First-principles data

We ran r2SCAN ΔSCF on the complex formed by a hydrogen interstitial and a fluorine interstitial in monoclinic HfO2 (charge 0, atom: Hf with 7 O at 2.05 to 2.35 Å and 1 F at 2.31 Å, 2.3 Å from the defect) (remark: such values missed their lab check, which had only other elements; the frozen core may make Hf's shifts 10 to 20% too large) and found that its Hf 4f core-electron binding energy shift (ΔCEBE) relative to the pristine lattice is 0.33 eV, its Hf 4f BE shift due to initial-state effects, relative to the perfect lattice is 0.35 eV and its final-state contribution to the Hf 4f core-level shift relative to the perfect crystal is -0.02 eV.
When a Hf atom (bonded to 7 O at 2.04 to 2.27 Å; bonded to the added O; 3.2 Å into the amorphous HfO2 from the electrode's outer plane) at interstitial O (1.5 Å into the amorphous HfO2 from the electrode's outer plane) in a stack of TiN(001)/a-HfO2/TiN(001) stack with 5.2 extra O atoms per nm² is calculated with PBEsol ΔSCF on r2SCAN geometries (remark: atoms' shifts narrowly missed their lab check; one small model of the interface; the stack has a lower, rebuilt form; includes a wider rearrangement of the stack; atoms move off their sites; the frozen core made Hf's shifts 21% too large in test molecules), the Hf 4f core-level shift relative to the same atom in the defect-free structure is -0.17 eV, the Hf 4f chemical shift due to initial-state effects, relative to the same atom in the defect-free system is -0.10 eV and the final-state (screening) contribution to the Hf 4f binding energy shift relative to the same atom in the defect-free structure is -0.07 eV.
We ran HSE06 ΔSCF on a Hf atom (bonded to 6 O at 2.01 to 2.40 Å; 2.3 Å from the defect's centre; 4.8 Å into the amorphous HfO2 from the interface) at an O vacancy (charge +2; 3.1 Å into the amorphous HfO2 from the interface) in a stack of amorphous Al2O3 capped with amorphous HfO2 (remark: atoms' shifts narrowly missed their lab check; one small model of the interface; the frozen core made Hf's shifts 21% too large in test molecules) and found that its Hf 4f core-level shift relative to the same atom in the defect-free structure is 0.66 eV.
We ran r2SCAN ΔSCF on C on O's site next to N on O's site in HfZrO4 [Pc] (polar orthorhombic phase, Hf and Zr in alternate (001) planes, charge -1, on the O site with 2 Hf at 2.12 to 2.24 Å and 2 Zr at 2.15 to 2.26 Å and the O site with 2 Zr at 2.04 to 2.16 Å and 1 Hf at 2.13 Å, atom: Hf with 5 O at 2.03 to 2.36 Å, 1 N at 2.07 Å and 1 C at 2.31 Å, 2.1 Å from the defect) (remark: such values missed their lab check, which had only other elements; the frozen core may make Hf's shifts 10 to 20% too large) and found that its Hf 4f core-electron binding energy shift (ΔCEBE) relative to the pristine lattice is -1.20 eV, its Hf 4f BE shift due to initial-state effects, relative to the perfect lattice is -0.84 eV and its final-state contribution to the Hf 4f core-level shift relative to the perfect crystal is -0.36 eV.
We ran HSE06 ΔSCF on a Hf atom (bonded to 6 O at 1.91 to 2.19 Å; 1.7 Å into the monoclinic HfO2 from the interface) in a stack of m-HfO2(001)/a-SiO2 heterostructure (remark: atoms' shifts narrowly missed their lab check; one small model of the interface; the frozen core made Hf's shifts 21% too large in test molecules) and found that its ΔBE of Hf 4f (reference: mean line inside monoclinic HfO2) is -0.35 eV.
We ran r2SCAN ΔSCF on a Hf atom (bonded to 5 O at 2.07 to 2.56 Å and 1 N at 2.14 Å; bonded to the added N; 2.7 Å into the orthorhombic Hf0.5Zr0.5O2 from the electrode's outer plane that the polarization points away from) at N on O's site (1.4 Å outside the electrode's outer plane that the polarization points away from) in a stack of orthorhombic Hf0.5Zr0.5O2 between TiN(111) electrodes (remark: atoms' shifts narrowly missed their lab check; one small model of the interface; the stack's own moments are left out; without the defect, a final state screened by an electron from the metal, up to 1 eV under the poorly screened one; a final state screened by an electron from the metal, up to 1 eV under the poorly screened one; the frozen core made Hf's shifts 21% too large in test molecules) and found that its Hf 4f core-level shift relative to the same atom in the defect-free structure is -0.19 eV.
We ran r2SCAN ΔSCF on HSE06 geometries on a Hf atom (bonded to 6 O at 2.05 to 2.28 Å and 1 Si at 2.99 Å; 2.0 Å from the defect's centre; 1.4 Å into the orthorhombic Hf0.5Zr0.5O2 from the interface) at an O vacancy (charge 0; 0.3 Å into the orthorhombic Hf0.5Zr0.5O2 from the interface) in a stack of orthorhombic Hf0.5Zr0.5O2(100) on amorphous SiO2 (remark: atoms' shifts narrowly missed their lab check; one small model of the interface; the alloy is an ordered stand-in; the frozen core made Hf's shifts 21% too large in test molecules) and found that its Hf 4f core-level shift relative to the same atom in the defect-free structure is -0.17 eV.